Computed values

Mn3Se2Te (P-3m1), substitutional Bi impurity at the Te site, sublattice concentration 1/6
functional: MACE-MPA-0 (machine-learned potential)
substitution energy E_sub: 1.0 eV

BaAg2SnSe4 (010) (I222), 3.9 Å thick
functional: PBE
average nearest-neighbour interatomic distance: 2.621 Å
z_max − z_min of the slab's atomic positions: 2.746 Å
min. internuclear distance: 2.507 Å

GaAl2As3 (010) (Imm2), 18.3 Å thick
functional: LDA
remark: doubtful: it includes the strain energy of another functional's geometry
E_surf: 0.9 J/m^2

L12 LaPb3 (111), 5.7 Å thick
functional: revPBE
E_surf: 0.5 J/m^2

ordered CrICl0.5Br1.5, 2D slab
functional: LDA
remark: doubtful
electron affinity χ: 4.9 eV

ordered Sn0.25Ge0.5Si0.25O2 (P2), neutral O vacancy (next to 1 Ge, 1 Si and 1 Sn), 24-atom supercell, referenced to the pure elements
functional: PBEsol
formation enthalpy: 4.0 eV

ordered In0.75Ga0.25Sb (Cm)
functional: PET-OMat-S (machine-learned potential)
remark: without LO-TO splitting
highest Γ-point phonon frequency: 187 1/cm

C15 ZrMo2, neutral Zr vacancy, 24-atom supercell
functional: vdW-DF-cx
average DOS within approximately ±0.4 eV of the Fermi level: 0.873 states/eV per atom

delta-tungsten mononitride, substitutional Sb impurity at the W site, x_Sb = 5.56%
functional: PBE
average DOS within approximately ±0.4 eV of the Fermi level: 0.424 states/eV per atom

PbSnO2 (P4/nmm), 2D slab, layer count 2
functional: revPBE+D3(BJ)
ionization potential (IP): 5.0 eV

Ga2InN3 (P-3m1)
functional: PBEsol
lattice parameter along the a axis: 3.084 Å
lattice parameter c: 7.589 Å

IrNiGe2 (Pmn21), (100) surface, 3.6 Å film
functional: PBE
average nearest-neighbour interatomic distance: 2.415 Å
z_max − z_min of the slab's atomic positions: 2.581 Å
min. internuclear distance: 2.415 Å

beta-silicon nitride, substitutional S impurity at the N site (site 1 of 2), sublattice concentration 1/16
functional: PBEsol
lattice parameter along the a axis: 7.745 Å
lattice parameter c: 2.957 Å
mean distance between the dopant and its 3 nearest neighbours: 2.143 Å
volumetric strain based on volume per atom: 4.734 %

indium monotelluride (InTe) (P63/mmc), (10-10) surface plane, 15.0 Å thick
functional: LDA
vacuum work function: 4.8 eV

MoReSe4 (Cm), 2D slab, layer count 2
functional: PBE+D3(BJ)
average DOS within approximately ±0.2 eV of the Fermi level: 0.431 states/eV per atom

GeBi2Te4 (R-3m), sheet, 1 layer
functional: LDA
ionization potential (IP): 5.4 eV

ordered Hf0.5Ti0.5GeSi (110) (F222), 8.7 Å thick
functional: MACE-MPA-0 (machine-learned potential)
E_surf: 1.8 J/m^2

Ta5NbC2N (P1)
functional: MACE-MPA-0 (machine-learned potential)
formation energy per atom: -0.7 eV per atom

K2Na5AgSe4 (Cm)
functional: PBE
density: 3.119 g/cm^3
average nearest-neighbour interatomic distance: 2.917 Å
lattice parameter along the a axis: 17.65 Å
length of lattice vector b: 4.542 Å
lattice parameter c: 8.900 Å
angle between the a and c axes of the conventional cell: 113.0 °

BiRuO3 (R3c), substitutional Sn impurity at the Bi site, sublattice concentration 1/6
functional: PBEsol
lattice parameter along the a axis: 5.724 Å
lattice parameter c: 12.30 Å
mean distance between the dopant and its 6 nearest neighbours: 2.289 Å
volumetric strain based on volume per atom: -1.300 %

ordered Mg0.5Zn0.5O (P3m1), substitutional Cu impurity at the Zn site, sublattice concentration 1/9
functional: RPBE
remark: doubtful: it includes the strain energy of another functional's geometry
substitution energy E_sub: 2.8 eV

WNi4 (I4/m)
functional: SevenNet-0 (machine-learned potential)
formation energy per atom: -0.2 eV per atom

Ga3P2As (010) (Imm2), 11.8 Å thick
functional: HSE06@PBE
calculated direct gap Eg,dir: 2.015 eV

TaMoGe2Si2 (100) (C2/m), 4.1 Å thick
functional: PBEsol
E_surf: 1.8 J/m^2

ordered GaTe0.5Se0.5 (P63mc), neutral Ga vacancy (next to 1 Ga and 3 Se), 72-atom supercell, referenced to the pure elements
functional: r2SCAN+D3(BJ)-ATM
remark: doubtful: it includes the strain energy of another functional's geometry
formation enthalpy: 2.3 eV

MoWIr2O8 (P-1)
functional: TPSS
net spin moment: 0.1 μB per atom

tantalum ditelluride (TaTe2) (P63/mmc), substitutional As impurity at the Te site, sublattice concentration 1/16
functional: LDA
remark: doubtful: the cells may differ in a second way, such as a distortion that only some of them made, so their differences needn't come from the stated change
average DOS within approximately ±0.4 eV of the Fermi level: 0.638 states/eV per atom

Zr2TaRuO8 (Imm2)
functional: SevenNet-0 (machine-learned potential)
elastic-constant Debye temperature TD: 442.4 K

příbramite (copper antimony diselenide), (010) surface plane, 4.0 Å thick
functional: PBEsol
remark: doubtful: it includes the strain energy of another functional's geometry
E_surf: 0.3 J/m^2

Bi6Sb2AsPO8Cl2 (P1)
functional: MACE-MPA-0 (machine-learned potential)
bulk modulus B0: 25 GPa

rock-salt HfN (Fm-3m), (110) surface, 7.9 Å film
functional: PBEsol
vacuum work function: 3.7 eV
experimental value: HfN (Fm-3m): work function 3.7 eV

ordered PbHf0.5Zr0.5O3 (Imm2)
functional: HSE06@PBE
calculated VBM–CBM gap: 3.7 eV